Computed values

BN [F-43m, cubic], B-site Mg complexed with a N-site vacancy, charge -2, atom: N with 3 B at 1.49 to 1.51 Å and 1 Mg at 1.90 Å, 1.9 Å from the defect
functional: PBEsol ΔSCF on r2SCAN geometries
remark: such values missed their lab check; the ground state's spin is unsure
N 1s BE shift vs. pristine crystal: -2.69 eV

GaN, N-site F complexed with Ga-site Li, charge 0, atom: N with 3 Ga at 1.88 to 1.90 Å and 1 Li at 1.97 Å, 2.0 Å from the defect
functional: HSE06 ΔSCF on r2SCAN geometries
remark: such values missed their lab check
N 1s BE shift vs. pristine crystal: -1.08 eV

Al2O3-on-GaN heterostructure with (0001) substrate orientation, N atom (bonded to 3 N at 1.52 to 1.54 Å; 0.2 Å from the defect's centre; 6.0 Å into the GaN from the interface at the Ga face (0001) of GaN) at a Ga vacancy (charge +3; 6.1 Å into the GaN from the interface at the Ga face (0001) of GaN) in a stack
functional: HSE06 ΔSCF
remark: atoms' shifts narrowly missed their lab check; one small model of the interface; the glass has partly ordered; atoms move off their sites
ΔBE (N 1s, same atom, with defect minus without): 5.06 eV

α-cristobalite SiO2(101) surface with 4.9 single silanol groups per nm², N atom (in F4H3N2W; bonded to 2 H, N and W) of the adsorbed product of the step O-WF5* + N2H4 → O-WF4(NHNH2)* + HF (earlier: WF6 binds at O-H and loses F as HF), coverage 0.61 per nm²
functional: HSE06 ΔSCF on r2SCAN+rVV10 geometries
remark: not checked against measurements; the product may have lower forms
N 1s binding energy minus that of N bonded to 2 H and N in gaseous N2H4: 1.82 eV

pseudomorphic Al0.25Ga0.75N on GaN(0001), N atom (bonded to 4 Ga at 1.91 to 1.96 Å; 3.2 Å from the defect's centre; 1.6 Å into the GaN from the interface at the Ga face (0001) of GaN) at an N vacancy with added O (charge +1; 1.6 Å into the GaN from the interface at the Ga face (0001) of GaN) in a stack
functional: PBEsol ΔSCF on HSE06 geometries
remark: atoms' shifts narrowly missed their lab check; one small model of the interface; the alloy is an ordered stand-in
ΔBE (N 1s, same atom, with defect minus without): 0.43 eV
initial-state component of the N 1s CLS vs. the same atom in the defect-free cell: 0.42 eV
final-state component of the N 1s CLS vs. the same atom in the defect-free cell: 0.01 eV

clean TiN(100) slab, N atom (in C2H6N; bonded to 2 C, and to Ti of the surface) of the adsorbed product of the step Zr(NMe2)4 → Zr(NMe2)3* + NMe2*, coverage 0.86 per nm²
functional: RPBE ΔSCF on r2SCAN+rVV10 geometries
remark: not checked against measurements; the program warned about the relaxation's electronic state; the product may have lower forms; the hole is probably overscreened in this small cell
N 1s XPS chemical shift vs. N bonded to 2 C and Zr in gas-phase Zr[N(CH3)2]4 (adsorbate-free surface work function added): -2.22 eV

clean Ir(111), N atom (bonded to H and 2 C, and to Ir of the surface) of intact adsorbed HNEtMe, coverage 0.98 per nm²
functional: PBEsol ΔSCF on r2SCAN+rVV10 geometries
remark: not checked against measurements
core-level N 1s binding-energy shift (relative to N bonded to H and 2 C in gaseous HNEtMe, after adding the adsorbate-free surface's work function): 0.71 eV

C [Fd-3m], N on C's site next to S on C's site, charge +1, atom: N with 3 C at 1.45 Å, part of the defect
functional: HSE06 ΔSCF on r2SCAN geometries
remark: such values missed their lab check; one k-point can split like atoms by about 0.3 eV
N 1s core-level shift with respect to N_C in the +1 charge state: -3.68 eV